{"compound": "melilite-type Pr₂Be₂GeO₇", "method": "r2SCAN", "rms displacement of Pr along one axis at 0 K [pm]": 3.1, "rms displacement of Pr along one axis at room temperature [pm]": 6.5}
{"compound": "manganese zinc gallium nitride Mn₆ZnGaN₂", "space_group": "Fm-3m", "method": "r2SCAN", "Mn–N nearest-neighbor distance [Å]": 1.97, "Mn–Ga nearest-neighbor distance [Å]": 2.78, "Mn–Zn nearest-neighbor distance [Å]": 2.78}